Simulation summary

InGeGaTe$_3$ (P3m1, no. 156), (11-20)-oriented surface, t$_{film}$ = 6.3 Å by DFT-PBEsol -> E$_{surf}$ 0.39 J m-2
Zr$_4$NiZn$_3$ (P4/mmm, no. 123), (110)-oriented surface, t$_{film}$ = 9.2 Å by DFT (r2SCAN) -> avg. NN distance r$_{NN}$ 2.731 Å, distance between the top and bottom atomic planes of the slab 7.061 Å, shortest interatomic distance 2.495 Å
Mg$_4$Pd$_3$ (R-3, no. 148), neutral V$_\text{Mg}$ center (next to 2 Mg and 6 Pd), in the palladium-rich limit, using a cell of 28 atoms by vdW-DF-cx (remark: doubtful: it includes the strain energy of another functional's geometry) -> E$_f$ -0.81 eV
Nb$_2$Pt, (101)-oriented film, thickness ~12 Å, V replacing the outermost Nb atoms by hybrid DFT (HSE06) -> WF 4.18 eV
HfTi$_3$Ni$_4$Ga$_2$Bi$_2$ (C2, no. 5) by DFT (r2SCAN) -> hole effective mass (harmonic mean over directions) 0.832 m0, alloy formation enthalpy from the I-42d parent compounds Hf$_2$Ni$_2$GaBi and Ti$_2$Ni$_2$GaBi 6.625 meV atom⁻¹
hexagonal vanadium diboride, S$_\text{B}$ center, 1 in every 16 substituted by SCAN -> density of states N(E) averaged over approximately E$_F$ ± 0.4 eV 0.499 states/eV per atom
CaCuBi$_2$ (P4/nmm, no. 129), Sb$_\text{Bi}$ center (8-fold site), 1 in every 16 substituted by DFT (r2SCAN) (remark: doubtful) -> density of states N(E) averaged over approximately E$_F$ ± 0.4 eV 0.423 states/eV per atom
InGa$_2$P$_2$Sb (Imm2, no. 44) by hybrid DFT (HSE06) -> calculated VBM–CBM gap 0.81 eV
KAuC$_2$ (C2/m, no. 12) by revPBE0 -> calculated VBM–CBM gap 3.56 eV
SnGeSi$_{14}$ (I-4m2, no. 119), neutral V$_\text{Si}$ center (next to 1 Ge and 3 Si), 32-atom simulation cell, with respect to the elemental phases by DFT (LDA) (remark: doubtful: it includes the strain energy of another functional's geometry) -> E$_f$ 3.33 eV
Pt$_7$Ag$_5$ (Pmm2, no. 25) by DFT (r2SCAN) -> length of lattice vector a 2.776 Å, lattice parameter b 8.456 Å, c 8.152 Å
niobium monosulfide (P-3m1, no. 164), Sc$_\text{Nb}$ center, 1 in every 18 substituted by PET-OMat-S (machine-learned potential) -> substitutional energy -1.97 eV